DFT-r2SCAN gives CdNi4Sc in F-43m a density of states within about 0.4 eV of the Fermi level of 0.760 states/eV per atom. DFT-PBEsol predicts that a neutral Mg self-interstitial in Ca5Mg in P-62m (periodic cell with 36 atoms) has a density of states within about 0.4 eV of the Fermi level of 1.178 states/eV per atom. r2SCAN+SOC predicts that A15 IrNb3 has a density of states within about 0.4 eV of the Fermi level of 0.665 states/eV per atom. DFT-r2SCAN gives AlNb2V3 in P63/mmc a density of states within about 0.4 eV of the Fermi level of 1.034 states/eV per atom. DFT-r2SCAN predicts that O substituting for P (4-fold site) in LaCu4P3 in P4/mmm (1 in 12) has a density of states within about 0.4 eV of the Fermi level of 0.342 states/eV per atom. DFT-HSE06 predicts that Ba4Au3Zn in Pmm2 has a density of states within about 0.4 eV of the Fermi level of 0.635 states/eV per atom. HSEsol gives Sr substituting for Ba (6-fold site) in Ba8AuN2 in C2/m (4.17% Sr) a density of states within about 0.4 eV of the Fermi level of 0.687 states/eV per atom. HSE12s gives neutral H in an interstitial position in ordered CaCuAs0.5Sb0.5 in P-6m2 (periodic cell with 24 atoms) (remark: doubtful: the average over energy may be far from the value at the Fermi level itself, and can even change the other way) a density of states within about 0.4 eV of the Fermi level of 0.123 states/eV per atom. WC gives a neutral Bi vacancy defect in BiPd6Ti in P4/mmm (periodic cell with 32 atoms) a density of states within about 0.4 eV of the Fermi level of 0.554 states/eV per atom. DFT (LDA) gives Cu substituting for Pt in AuLa2PtZn4 in Amm2 (1 in every 4 substituted) a density of states within about 0.4 eV of the Fermi level of 0.581 states/eV per atom. DFT-HSE06 gives Ta substituting for Y (next to 12 Cu, 1 Ga and 3 Y) in Cu8GaY3 in Cm (1 in every 9 substituted) a density of states within about 0.4 eV of the Fermi level of 0.439 states/eV per atom. DFT-HSE06 gives a neutral Se-on-S antisite (site 1 of 2) in Sc4AuSeS2 in P2/m (32-atom cell) a density of states within about 0.4 eV of the Fermi level of 0.444 states/eV per atom. r2SCAN+SOC predicts that a neutral Sn self-interstitial in ordered Ge0.5Si3Sn0.5C3 in Cm (periodic cell with 28 atoms) has a density of states within about 0.4 eV of the Fermi level of 0.143 states/eV per atom. TM gives a nanosheet of PdSe3Sn (remark: doubtful: the average over energy may be far from the value at the Fermi level itself, and can even change the other way) a density of states within about 0.4 eV of the Fermi level of 0.447 states/eV per atom. BEEF-vdW predicts that ordered HfS0.4Se1.2Te0.4 in P3m1 has a density of states within about 0.4 eV of the Fermi level of 0.204 states/eV per atom. DFT-r2SCAN predicts that Sn substituting for Si (site 1 of 3) in beta′-Mg9Si5 (1 in every 10 substituted) (remark: doubtful: the average over energy may be far from the value at the Fermi level itself, and can even change the other way) has a density of states within about 0.4 eV of the Fermi level of 0.082 states/eV per atom.